First-principles data

We ran AM05 on beryllium peroxide in Pa-3 (remark: without LO-TO splitting) and found that its highest optical phonon frequency at Γ is 948 1/cm. We ran PET-OMat-S (machine-learned potential) on La₄O in Pm-3m ((110) in-plane biaxial strain of -1.6%) (remark: without LO-TO splitting) and found that its highest optical phonon frequency at Γ is 276 1/cm.